crystal & system & theory & remark & result \\
\hline
gas-phase reaction Hf(iBu)(NMe2)3 → HfH(NMe2)3 + Me2C=CH2 & - & ωB97M-V//PBE0-D3(BJ) & not checked against measurements & activation enthalpy at 298 K (one step) 121.2 kJ/mol; Gibbs energy of activation at 298 K and 1 bar (one step) 126 kJ/mol; Gibbs energy of activation at 500 K and 1 bar (one step) 128 kJ/mol; Gibbs energy of activation at 700 K and 1 bar (one step) 129 kJ/mol \\
gas-phase reaction PH3 + NH3 → PH2(NH2) + H2 & - & PBE0-D3(BJ) & not checked against measurements; the barrier from the reactants' complex may be much higher & activation enthalpy at 298 K (one step, from separated reactants) 241.7 kJ/mol; activation entropy at 298 K and 1 bar (one step, from separated reactants) -135 J/(mol K) \\
reaction of ZrF$_4$ with CH$_3$OH to form Zr(CH$_3$O)F$_3$ and HF in the gas phase & - & PBE0-D3(BJ)//ωB97X-D3(BJ) & the same calculation in ωB97M-V missed its lab check on activation energies; the saddle lies below the separated products & activation enthalpy at 298 K (from separated reactants, singlet path) -6.1 kJ/mol \\
gas-phase reaction Mo(MeCp)(CO)(NO) + cyclo[NHSiH2NHSiH2] → MoH(cyclo[NSiH2NHSiH2])(MeCp)(CO)(NO) & second reactant: a molecular model of a silazane ring of two Si; surface modeled: silicon nitride & r2SCAN-D4//ωB97X-D3(BJ) & not checked against measurements; a structure keeps a stray imaginary mode & activation enthalpy at 298 K (from separated reactants, singlet path) -40.5 kJ/mol \\